isolated Cl atom on suspended pristine monolayer h-BN, saddle-point configuration for penetration by r2SCAN+rVV10 (remark: bonds of the sheet break open) → perpendicular distance to the sheet mid-plane 0.50 Å, QTAIM charge of Cl -0.66 e, magnetic moment in the PAW sphere of Cl 0.11 μB, minimum guest-to-sheet chlorine–boron distance r_min 1.73 Å, maximum atomic displacement in the sheet 2.93 Å, sheet deformation energy 12.44 eV
single lead adatom on suspended monolayer WSe₂ (1H polytype) without defects, at the highest point of the minimum-energy path through the sheet by r2SCAN+rVV10 → perpendicular distance from the mid-plane of the sheet 1.54 Å, QTAIM charge of Pb 0.70 e, Hirshfeld magnetic moment of Pb 0.00 μB, total magnetic moment 0 μB, shortest Pb–Se interatomic distance 2.49 Å, shortest Pb–W interatomic distance 2.79 Å
one Sb atom on free-standing graphene with a divacancy whose 4 rim atoms are replaced by N, at the transition state for passing through by r2SCAN+rVV10 → perpendicular distance from the mid-plane of the sheet 0.00 Å, QTAIM charge of Sb 1.46 e, Hirshfeld magnetic moment of Sb 0.72 μB, total magnetic moment 1 μB, shortest Sb–N interatomic distance 2.11 Å, deformation energy of the sheet 1.79 eV
one Pt atom on suspended single-layer 1H-MoSe₂ with two adjacent Se2 double vacancies, each an empty column, as adsorbed by r2SCAN+rVV10 (remark: this method missed its lab check) → perpendicular distance from the mid-plane of the sheet 1.19 Å
single Na atom on freestanding 1T-PtSe₂ monolayer with two Se vacancies at nearest sites on opposite faces, at the highest point of the minimum-energy path through the sheet by r2SCAN+rVV10 → perpendicular distance from the mid-plane of the sheet 0.70 Å, QTAIM charge of Na 0.82 e, Hirshfeld magnetic moment of Na 0.01 μB, total magnetic moment 1 μB, shortest Na–Pt interatomic distance 2.65 Å, shortest Na–Se interatomic distance 3.00 Å
one Li atom on free-standing monolayer 1H-MoS2 with two S vacancies, one in each face and as close as they can be, at 2% biaxial tension, at the transition state for passing through by r2SCAN+rVV10 (remark: the path crosses beside the opening) → perpendicular distance from the mid-plane of the sheet 0.00 Å, QTAIM charge of Li 0.81 e, Hirshfeld magnetic moment of Li 0.00 μB, total magnetic moment 1 μB, shortest Li–Mo interatomic distance 2.21 Å, shortest Li–S interatomic distance 2.32 Å
one Ta atom on suspended single-layer h-BN with a double vacancy, as adsorbed by r2SCAN+rVV10 (remark: this method missed its lab check) → perpendicular distance from the mid-plane of the sheet 1.05 Å
single aluminum adatom on suspended monolayer TaS₂ (1H polytype) without defects, as adsorbed by rev-vdW-DF2 (remark: the same calculation in r2SCAN+rVV10 missed its lab check) → perpendicular distance from the mid-plane of the sheet 2.94 Å
one Li atom on free-standing monolayer h-BN with a single B vacancy, at 6% biaxial tension, where it lands by r2SCAN+rVV10 (remark: this method missed its lab check) → perpendicular distance from the mid-plane of the sheet 1.00 Å
single calcium atom on free-standing graphene with a divacancy whose 4 rim carbons each carry one H, as adsorbed by r2SCAN+rVV10 (remark: this method missed its lab check) → perpendicular distance from the mid-plane of the sheet 2.02 Å
single chromium adatom on suspended monolayer MoSe₂ (1H polytype) without defects, as adsorbed by r2SCAN+rVV10 (remark: this method missed its lab check) → perpendicular distance from the mid-plane of the sheet 3.31 Å
one Sr atom on free-standing monolayer h-BN with a divacancy, where it lands by r2SCAN+rVV10 (remark: this method missed its lab check) → perpendicular distance from the mid-plane of the sheet 1.81 Å